Computed values

formula	symmetry	system	theory	remark	formation enthalpy [eV]
Ca$_2$AsH	Cmcm	neutral Ca vacancy defect (8-fold site), 32 atoms per supercell, pure elements as reference	GAM	doubtful: it includes the strain energy of another functional's geometry	2.74
TiMo2Ge6	C222	neutral Ti-on-Ge antisite (next to 5 Ge, 2 Mo and 3 Ti), 36-atom cell, from the pure elements	r²SCAN	-	-0.37
Ti3Mo2Pt	P4/mmm	neutral Ti vacancy (next to 4 Mo, 4 Pt and 6 Ti), 24-atom cell, from the pure elements	SevenNet-0 (machine-learned potential)	-	2.57
Sr$_3$NbTi$_2$O$_9$	Cmmm	neutral O vacancy defect (site 4 of 4), 30 atoms per supercell, pure elements as reference	BLYP	doubtful: it includes the strain energy of another functional's geometry	6.26
TiPtNi$_3$Al$_5$	P1	neutral Ni vacancy defect (next to 8 Al, 2 Ni and 2 Pt), 30 atoms per supercell, pure elements as reference	BEEF-vdW	doubtful: it includes the strain energy of another functional's geometry	1.19
melilite-type Sr$_2$CoGe$_2$O$_7$	-	neutral antisite Co on the Sr sublattice, 48 atoms per supercell, pure elements as reference	r²SCAN	-	6.65
Pd$_2$Sn	P-62m	neutral Sn vacancy defect (9-fold site), Sn-rich case, periodic cell with 27 atoms	rev-vdW-DF2	doubtful: it includes the strain energy of another functional's geometry	1.94
Ta$_2$Mo	P-3m1	neutral Mo vacancy defect, Ta-rich case, periodic cell with 36 atoms	HSE06	doubtful: it includes the strain energy of another functional's geometry	3.68
SrY3In4	P4/mmm	neutral Y-on-Sr antisite, 32-atom cell, from the pure elements	PBEsol	-	-0.39
WMo3Se5Te3	Pm	neutral Mo vacancy (site 2 of 3), 24-atom cell, from the pure elements	vdW-DF3-opt1	doubtful: it includes the strain energy of another functional's geometry	3.64
TlIn4I5	Immm	neutral Cu interstitial, 30-atom cell, from the pure elements	vdW-DF-C09	doubtful: it includes the strain energy of another functional's geometry	2.22
CuIrGeS$_4$	Imma	neutral H interstitial, 28 atoms per supercell, pure elements as reference	mBEEF	doubtful: it includes the strain energy of another functional's geometry	1.55
Ca$_2$PtPd$_3$Al$_4$	P-4m2	neutral antisite Pt on the Pd sublattice (5-fold site), 30 atoms per supercell, pure elements as reference	MACE-MPA-0 (machine-learned potential)	-	-0.77
Ba$_4$Zn$_3$	R-3m	neutral Ba vacancy defect (7-fold site), Zn-rich case, periodic cell with 28 atoms	HSE06	doubtful: it includes the strain energy of another functional's geometry	1.30
Bi$_2$Se$_3$	P2$_1$/m	neutral Bi vacancy defect (site 1 of 2), Se-rich case, periodic cell with 40 atoms	PBEsol	doubtful	1.30
TiV$_3$C$_2$Ge$_2$	P3m1	neutral vanadium vacancy defect (site 3 of 3), 32 atoms per supercell, pure elements as reference	PET-MAD-S 1.6 (machine-learned potential)	-	3.27